Calculated properties

Formula & Space group & Functional & Result \\
\hline
Sr$_{2}$YbAsCl$_{3}$ & P4/mmm & r2SCAN+rVV10 & Yb 5d PDOS per atom integrated over occupied states 1.2; Yb 4f PDOS per atom integrated over occupied states 13.9; DOS-weighted average of E − E$_{VBM}$ over occupied Yb 4f states -0.11 eV; As 4s PDOS per atom integrated over occupied states 1.6; DOS-weighted average of E − E$_{VBM}$ over occupied As 4s states -10.68 eV; As 4p PDOS per atom integrated over occupied states 4.7 \\
PbSnGeBr$_{6}$ & P4$_{2}$nm & r2SCAN+rVV10 & Ge 4s PDOS per atom integrated over occupied states 1.9; DOS-weighted average of E − E$_{VBM}$ over occupied Ge 4s states -6.72 eV; Ge 4p PDOS per atom integrated over occupied states 1.6; Br 4p PDOS per atom integrated over occupied states 5.3; DOS-weighted average of E − E$_{VBM}$ over occupied Br 4p states -2.62 eV \\
Sc$_{5}$Zr$_{4}$Ag & P4/mmm & r²SCAN & Sc 3d PDOS per atom integrated over occupied states 1.8; mean energy of the filled scandium 3d states measured from the Fermi level -1.07 eV; Zr 4d PDOS per atom integrated over occupied states 3.3; mean energy of the filled zirconium 4d states measured from the Fermi level -1.08 eV; Ag 4d PDOS per atom integrated over occupied states 9.8; mean energy of the filled silver 4d states measured from the Fermi level -5.18 eV \\
InAlCrF$_{6}$ & C2 & r2SCAN+U & In 5s PDOS per atom integrated over occupied states 1.9; DOS-weighted average of E − E$_{VBM}$ over occupied In 5s states -2.44 eV; In 5p PDOS per atom integrated over occupied states 0.3; DOS-weighted average of E − E$_{VBM}$ over occupied In 5p states -6.12 eV; Al 3p PDOS per atom integrated over occupied states 0.5; DOS-weighted average of E − E$_{VBM}$ over occupied Al 3p states -7.20 eV \\
LiBH$_{4}$·H$_{2}$O & P2$_{1}$/c & r2SCAN+rVV10 & H 1s PDOS per atom integrated over occupied states 0.8; DOS-weighted average of E − E$_{VBM}$ over occupied H 1s states -2.49 eV; B 2p PDOS per atom integrated over occupied states 2.9; DOS-weighted average of E − E$_{VBM}$ over occupied B 2p states -0.54 eV; O 2p PDOS per atom integrated over occupied states 5.1; DOS-weighted average of E − E$_{VBM}$ over occupied O 2p states -3.56 eV \\
Ba$_{3}$Pb$_{2}$ThO$_{9}$ & P$\bar{3}$m1 & r²SCAN & Th 6d PDOS per atom integrated over occupied states 1.6; DOS-weighted average of E − E$_{VBM}$ over occupied Th 6d states -2.70 eV; Th 5f PDOS per atom integrated over occupied states 0.8; DOS-weighted average of E − E$_{VBM}$ over occupied Th 5f states -1.67 eV; O 2p PDOS per atom integrated over occupied states 5.0; DOS-weighted average of E − E$_{VBM}$ over occupied O 2p states -1.76 eV \\
Ca7H12I2 & P-6 & r²SCAN & H 1s PDOS per atom integrated over occupied states 1.6; DOS-weighted average of E − E$_{VBM}$ over occupied H 1s states -1.56 eV; I 5p PDOS per atom integrated over occupied states 5.7; DOS-weighted average of E − E$_{VBM}$ over occupied I 5p states -2.56 eV \\
Ca$_{2}$AuGa$_{7}$ & P4mm & r²SCAN & Au 5d PDOS per atom integrated over occupied states 9.6; mean energy of the filled gold 5d states measured from the Fermi level -5.38 eV; Ga 4s PDOS per atom integrated over occupied states 1.1; mean energy of the filled gallium 4s states measured from the Fermi level -6.67 eV; Ga 4p PDOS per atom integrated over occupied states 2.3; mean energy of the filled gallium 4p states measured from the Fermi level -3.63 eV \\